Simulation summary

DFT (PBE) run on cadmium scandium oxide (Cd3Sc2O6) (space group R3m, no. 160) (remark: doubtful: it includes the strain energy of another functional's geometry) finished: enthalpy of formation = -2.07 eV atom⁻¹